DFT results

According to DFT (PBE), a monoclinic ordered Sn₀.₅Ge₀.₅O₂(010) slab [P2₁/c] (7.0 Å slab) has a surface energy of 0.89 J/m². At the DFT-LDA level, Zn substituting for Al (next to 10 Al and 3 Co) in Co2Al5 [P63/mmc] (1 in 20) (remark: doubtful: it includes the strain energy of another functional's geometry) shows a substitution energy of 0.56 eV. At the DFT-LDA level, N_O (site 2 of 3) in orthorhombic ordered Hf₀.₂₅Ti₀.₇₅O₂ [C222] (1 out of 24) (remark: doubtful: it includes the strain energy of another functional's geometry) shows a substitution energy of 4.95 eV. At the optB88-vdW level, an α-zirconium monosilicide(100) slab [Pnma] (13.9 Å slab) shows a work function of 3.03 eV. At the DFT (PBEsol) level, Cd substituting for In (site 2 of 2) in InGa2N3 [P3m1] (1 in 6) shows a lattice constant a of 3.278 Å, a lattice constant c of 16.33 Å, a mean distance from the doped site to its 4 nearest neighbours of 2.179 Å and a change in volume per atom of -0.239 %. At the DFT (PBE) level, a rhombohedral CuMgO₃(0001) slab [R-3] (18.2 Å slab) shows a largest spin moment on one atom of 0.586 μB. According to MACE-MPA-0 (machine-learned potential), a neutral Sc vacancy (5-fold site) in Sc2ZnO4 [R3m] (28-atom cell, from the pure elements) has a formation energy of 11.39 eV. According to DFT (PBE), a neutral Na vacancy in α-NaAlO2 [R-3m] (under +1.2% of biaxial strain in the (0001) plane (on the ordered crystal's own axes), 28-atom cell) has a computed widest gap near the Fermi level of 4.568 eV and a computed gap between filled and empty levels of 0.000 eV.